DFT-PBEsol run on W (Im-3m), manganese impurity atom on the (110) facet, (5 4 -1) vicinal without reconstruction, 11.6 Å wide terraces separated by steps running along [1-11], Mn–Mn spacing 8.2 Å parallel to the steps, with respect to Mn replacing an outermost-layer W atom midway between steps (remark: not checked against measurements) finished: site energy (in place of a step-edge W atom) = -0.30 eV, site energy (in place of a top-layer W atom at the step's foot) = 0.42 eV, site energy (attached to the step as an adatom, with the extra W atom at the bulk's energy) = -0.16 eV, site energy (as an adatom on the terrace, with the extra W atom at the bulk's energy) = 0.54 eV
PBEsol on rescaled r2SCAN geometries (VASP) run on Au (Fm-3m), Pt on Au's site at the coherent twin boundary on (111), relative to its site in the bulk (remark: not checked against measurements) finished: site energy (0.0 Å from the fault's middle, in hexagonal stacking) = 0.038 eV, site energy (2.4 Å from the fault's middle, in cubic stacking) = 0.024 eV